BaMgSn (space group Pnma) by r2SCAN -> Ba 5p orbital occupancy per atom 6.0, centre of gravity of the occupied Ba 5p states with respect to the top of the valence band -14.15 eV, Sn 5s orbital occupancy per atom 1.7, centre of gravity of the occupied Sn 5s states with respect to the top of the valence band -7.13 eV, Sn 5p orbital occupancy per atom 4.4, centre of gravity of the occupied Sn 5p states with respect to the top of the valence band -1.70 eV
ScMgNi₂ (space group P4/mmm) by r2SCAN -> Sc 3d orbital occupancy per atom 2.0, band center ε_3d − EF of occupied Sc states -2.22 eV, Ni 3d orbital occupancy per atom 9.0, band center ε_3d − EF of occupied Ni states -1.89 eV
C8H20Cu3N2O14P4 (space group P-1) by r2SCAN+rVV10 -> C 2p orbital occupancy per atom 3.0, centre of gravity of the occupied C 2p states with respect to the top of the valence band -5.38 eV, P 3p orbital occupancy per atom 1.3, centre of gravity of the occupied P 3p states with respect to the top of the valence band -5.71 eV, O 2p orbital occupancy per atom 5.0, centre of gravity of the occupied O 2p states with respect to the top of the valence band -3.54 eV
Sr2TbCu2GaO7 (space group Ima2) by r2SCAN+U -> Ga 4p orbital occupancy per atom 0.8, centre of gravity of the occupied Ga 4p states with respect to the top of the valence band -3.25 eV, O 2p orbital occupancy per atom 5.1, centre of gravity of the occupied O 2p states with respect to the top of the valence band -2.48 eV
Ca3AuZn8 (space group R3m) by r2SCAN -> Au 5d orbital occupancy per atom 9.8, band center ε_5d − EF of occupied Au states -4.51 eV, Zn 3d orbital occupancy per atom 10, band center ε_3d − EF of occupied Zn states -7.56 eV
LaPd2PtSi (space group I4mm) by r2SCAN -> Pt 5d orbital occupancy per atom 8.9, band center ε_5d − EF of occupied Pt states -3.70 eV, Si 3p orbital occupancy per atom 2.7, band center ε_3p − EF of occupied Si states -3.96 eV
CaCo₂AsN (space group Cmcm) by r2SCAN -> Co 3d orbital occupancy per atom 7.7, band center ε_3d − EF of occupied Co states -2.72 eV, As 4s orbital occupancy per atom 1.6, band center ε_4s − EF of occupied As states -12.54 eV, As 4p orbital occupancy per atom 4.0, band center ε_4p − EF of occupied As states -4.75 eV
Tl3Pu2O7 (space group Cmmm) by r2SCAN+rVV10 -> Tl 6s orbital occupancy per atom 1.7, band center ε_6s − EF of occupied Tl states -3.81 eV, Tl 6p orbital occupancy per atom 0.5, band center ε_6p − EF of occupied Tl states -3.76 eV, Pu 6d orbital occupancy per atom 1.7, band center ε_6d − EF of occupied Pu states -4.84 eV
V₃Ga (space group P4/mmm) by r2SCAN -> V 3d orbital occupancy per atom 3.9, band center ε_3d − EF of occupied V states -1.59 eV, Ga 4s orbital occupancy per atom 1.2, band center ε_4s − EF of occupied Ga states -7.24 eV, Ga 4p orbital occupancy per atom 2.7, band center ε_4p − EF of occupied Ga states -2.94 eV
Y₂Ge₂O₇ (space group P1̄) by r2SCAN -> O 2p orbital occupancy per atom 5.0, centre of gravity of the occupied O 2p states with respect to the top of the valence band -2.28 eV
ThTl₃ (space group Pm3̄m) by r2SCAN -> Tl 6p orbital occupancy per atom 1.7, band center ε_6p − EF of occupied Tl states -2.69 eV
CaAu2Sn2 (space group P4/nmm) by r2SCAN -> Au 5d orbital occupancy per atom 9.7, band center ε_5d − EF of occupied Au states -5.07 eV, Sn 5s orbital occupancy per atom 1.6, band center ε_5s − EF of occupied Sn states -7.51 eV, Sn 5p orbital occupancy per atom 3.2, band center ε_5p − EF of occupied Sn states -3.19 eV